We ran optB88-vdW//rev-vdW-DF2 on SiCl2I(ads) on hex. MoSi2(10-11) (Si-term.) (remark: the same calculation in rev-vdW-DF2 missed its lab check; the surface itself rearranges; some starts fell apart, so it may be short-lived) and found that its formation energy relative to HCl(g), SiH4(g), HI(g) and H2(g) is -3.41 eV.
When an O atom (bonded to 2 Ga and 2 Zn; 3.66 Å from the defect) at interstitial H (charge +1; as a hydroxyl; nearest metals In at 2.4 Å, In at 2.6 Å, Ga at 2.6 Å, Ga at 2.6 Å and Zn at 2.7 Å) in amorphous InGaZnO_x (In/Ga/Zn molar ratio 3/2/1) is calculated with HSE06 on r2SCAN geometries (remark: such values missed their lab check; a learned potential made the glass), the electric quadrupole coupling constant C_Q of the O-17 nucleus is -3.22 MHz.
When monoclinic ZrO2 (P21/c) alloyed with Ca and Mo at 3.12% and 3.12% of the metal sites, respectively (zero pressure, one Zr30CaMoO64 SQS) is calculated with r²SCAN (remark: not checked against measurements), the smallest of the three pseudocubic lattice parameters is 5.156 Å, the pseudocubic lattice parameter b_pc, with a_pc ≤ b_pc ≤ c_pc is 5.227 Å and the longest pseudocubic axis is 5.331 Å.
We ran r²SCAN on a Ga atom (neighbours O at 1.82, 1.84, 1.86 and 2.20 Å; nearest metal Ga at 2.89 Å; 2.19 Å from the defect) at an O vacancy (charge +1; the missing O was bonded to 3 Ga; nearest metals Ga at 1.9 Å, Ga at 2.2 Å, Ga at 2.2 Å, Ga at 3.3 Å and In at 3.3 Å) in amorphous In-Ga oxide (In:Ga = 1:1) (remark: not checked against measurements; a learned potential made the glass; it may ionize in a larger cell; this method's Ga and In couplings were 30 to 70% too small in two measured radicals; the isotropic part lacks core polarization; this form is never the stable one in HSE06) and found that its ⁶⁹Ga isotropic hyperfine coupling constant is 205 MHz, its smallest-magnitude ⁶⁹Ga A-tensor principal value is 196 MHz, its ⁶⁹Ga hyperfine tensor eigenvalue of second-largest magnitude is 196 MHz and its ⁶⁹Ga HFC tensor principal value of greatest magnitude is 222 MHz.
When a Cl atom occupying an O lattice site (Cl_O) in tetragonal perovskite BaTiO3 (site 1b, first coordination shell 2 × Ti, average site–Ti distance 2.05 Å) is calculated with r2SCAN with HSE06 band edges (remark: the perfect host is probably unstable at 0 K; a further charge may be stable; this method missed its lab check), the highest stable charge state is 1 e and the lower limit of the stable charge states is 0.00 e.
When the reaction cyclo[CCCHCHCH]* → CCHCHCHC* on Sc/Si-terminated ScSi(010) (axes c < a < b) is calculated with optB88-vdW//rev-vdW-DF2 (remark: not checked against measurements), the reaction energy with each species adsorbed separately is 0.45 eV.
When an O atom (bonded to 3 In and 1 Ga at 1.84 to 2.28 Å) in amorphous ternary oxide containing indium and gallium in a mole ratio of 3 to 1 (quenched structure 3, no defects) is calculated with LAK on r2SCAN geometries (remark: such values missed their lab check; a learned potential made the glass), the electric quadrupole coupling constant C_Q of the O-17 nucleus is -2.84 MHz.
We ran r2SCAN-D4//ωB97X-D3(BJ) on the pre-reaction adduct of MoOCl4 with SiF(OH)(OSiH3)2 on the gas-phase route to MoO(OSiF(OSiH3)2)Cl3 + HCl (singlet; second reactant: a molecular model of a silanol beside a fluoride; surface modeled: silica) (remark: not checked against measurements) and found that its enthalpy minus the summed enthalpies of the isolated reactants, all at 298 K is -58.7 kJ mol⁻¹.
We ran HSE06 on r2SCAN geometries on an O atom (bonded to 3 In; 3.09 Å from the defect) at interstitial H (charge +1; as a hydroxyl; nearest metals Zn at 2.4 Å, In at 2.6 Å, Ga at 2.6 Å, In at 2.7 Å and In at 2.8 Å) in amorphous InGaZnO_x (In/Ga/Zn molar ratio 10/1/1) (remark: such values missed their lab check; a learned potential made the glass) and found that its electric quadrupole coupling constant C_Q of the O-17 nucleus is 4.04 MHz.
When the gas-phase reaction e + ReO2Cl → ReOCl + O⁺ + 2e is calculated with CCSD(T)//ωB97X-D3(BJ) (remark: not checked against measurements; a large triples correction), the 0 K thermochemical threshold energy is 20.34 eV.
We ran r2SCAN-D4//PBE0-D3(BJ) on the gas-phase reaction Ba(dmamp)2 → Ba(dmamp) + dmamp (dmamp: 1-dimethylamino-2-methyl-2-propoxo) (remark: not checked against measurements) and found that its bond dissociation energy at 298 K (as an enthalpy) is 387.3 kJ mol⁻¹.
We ran r²SCAN on Al vacancy in Zr3Al (Pm-3m) (remark: this method missed its lab check on diffusion in compounds) and found that its diffusion energy barrier is 2.25 eV and its activation energy for diffusion (formation + migration), stoichiometric crystal at 300 °C is 4.64 eV.
We ran harmonic transition-state theory on r2SCAN+rVV10//rev-vdW-DF2 on the fragmentation of adsorbed Mo(OH)Cl4 into MoCl4 and OH adspecies on Si-terminated Mo3Si(110) (remark: the same calculation in rev-vdW-DF2 missed its lab check on barriers) and found that its log10 of the forward rate constant in s⁻¹ at 200 °C is 8.7, its log10 of the forward rate constant in s⁻¹ at 300 °C is 9.5, its log10 of the forward rate constant in s⁻¹ at 400 °C is 10.0 and its lg(k_rev/s⁻¹) at 300 °C, site-normalised, unit coverages is 9.2.
We ran ωB97M-V//ωB97X-D3(BJ) on gaseous Al(NH2)2 (name: diamidoaluminium) and found that its Al 3s character of the excess-electron orbital in the relaxed anion is 46 %, its Al 3p character of the excess-electron orbital in the relaxed anion is 30 %, its H 1s character of the excess-electron orbital in the relaxed anion is 6 %, its N 2s character of the excess-electron orbital in the relaxed anion is 5 %, its N 2p character of the excess-electron orbital in the relaxed anion is 4 % and its excess-electron MO fraction outside the free atoms' occupied AO shells (optimized anion) is 9 %.
We ran LDA on a rutile TiO2 supercell (16 formula units) containing 1 oxygen vacancy and 1 Be substituting for Ti (lowest in energy of the arrangements tried, relaxed to σ_ij = 0, P1 space group, indexed on the ideal rutile cell with a ≤ b) (remark: not checked against measurements; the rutile cell is partly reconstructed; the rutile cell can't hold a distortion that may lower it) and found that its lattice parameter a is 4.541 Å, its b-axis length is 4.608 Å, its lattice constant c is 2.907 Å, its V/f.u. is 30.41 Å3 and its largest departure of a unit-cell angle from 90° is 0.7 degrees.
When the gas-phase dissociative electron attachment e⁻ + Si(NEt2)(OMe)3 → Si(OMe)3 + NEt2⁻ is calculated with ωB97M-V//ωB97X-D3(BJ) (remark: not checked against measurements), the 0 K thermochemical threshold energy is 3.77 eV.
We ran r²SCAN on Se on Si's site next to interstitial O in diamond cubic Si (Fd-3m) (charge +2, Cs symmetry, atom: the defect's O, with 2 Si as neighbours) and found that its highest local vibrational mode (LVM) frequency with only this atom allowed to move is 1008 cm^-1, its second-highest vibrational wavenumber from the single-atom partial Hessian (all other atoms frozen) is 253 cm^-1 and its lowest principal Einstein frequency of the atom with the rest of the lattice held fixed is 152 cm^-1.
When POCl3/hydroxylated α-Al2O3(0001), bridging OH density 15.3 nm⁻² (intact molecule, surface coverage 0.73 nm^-2) is calculated with rev-vdW-DF2//r2SCAN+rVV10 (remark: not checked against measurements), the electronic adsorption energy ΔE_ads, exothermic negative is -0.49 eV.
We ran B3LYP-D4/C-PCM on the oxidative attack of H2O2 on the Ge–Si bond of the GeHF2–SiH3 cluster model of SiGe in water (with 3 extra water molecules treated explicitly, 1 mol L⁻¹ etchant, oxidation via a multistep mechanism) (remark: this method missed its lab check; ωB97M-V's barriers for Ge and SiGe are far above those from measured etch rates) and found that its Gibbs free energy rise ΔG (25 °C, between the two barrier-defining points of ωB97M-V) is 56.2 kJ mol⁻¹.
When the aqueous SiF3-OPO(OH)2 + HF2⁻ reaction (Si–O cleavage, cluster model of phosphosilicate glass) (plus 3 explicit H2O, etchant conc. 1 M, proceeding associatively) is calculated with ωB97M-V/SMD//B3LYP-D4 (remark: this method missed its lab check; the change with temperature is unreliable), the activation free energy at 80 °C (largest rise from the reactants or any earlier minimum) is 30.3 kJ mol⁻¹ and the lg(k/s⁻¹) per bond from Eyring theory at 80 °C and c(etchant) = 1 mol/L is 8.4.
We ran HSE on O interstitial near the amorphous Al2O3/amorphous InGa3Zn2O8 interface (within amorphous Al2O3, 2.9 Å off interface 2, attached to 4 Al in charge state q = +2, to 3 Al in charge state q = -2) (remark: one site in one model; the defect moves or rebonds away from this site) and found that its total spin moment in charge state +2 is 0.00 Bohr magnetons, its d(O–Al), shortest bond of the O atom, q = +2 is 1.794 Å and its intrinsic atomic orbital (IAO) partial charge of O in charge state +2 is -0.87 e.
We ran HSE on O vacancy close to the GaN(0001)/Al2O3 interface (interface 1, GaN (0001) (Ga face)/amorphous Al2O3, d = 3.6 Å into the Al2O3, site bonded to 3 Al atoms) (remark: one site in one model; a metastable level; a lower structure may be missing; this method missed its lab check; includes rebonding) and found that its vertical trap level above E_V of GaN, charge state +1 → +2 is 0.98 eV, its lattice relaxation energy following the vertical +1 → +2 transition is 1.73 eV and its mass-weighted displacement ΔQ between charge states +2 and +1 is 4.4 amu^½ Å.
When an O atom (neighbours Ga at 2.00 Å (which has 5 O), Zn at 2.00 Å (4 O), Zn at 2.06 Å (4 O), In at 2.36 Å (6 O)) in amorphous InGaZnO4 (cooled at 3 K/ps) (defect-free, quenched sample 3, 1 eV broadening, energy scale calibrated to ZnO's measured peak) is calculated with LAK with a full core hole on r2SCAN geometries (remark: not checked against measurements; a learned potential made the glass), the O K-edge XAS peak cross-section (1st of 3 peaks) is 1.31 Mb, the O K-edge absorption cross section at the 2nd of 3 peaks is 0.65 Mb and the O K-edge absorption cross section at the 3rd of 3 peaks is 0.62 Mb.
When a H–As defect pair (H_i–As_C) in C (Fd-3m) (charge 0, C3v symmetry, local vibrational mode: the highest of 2, mainly a stretch of As-H) is calculated with r²SCAN, the harmonic frequency shift on replacing the defect's hydrogen with deuterium is -810.1 cm^-1 and the harmonic H/D frequency ratio with the defect's H replaced by D is 1.404.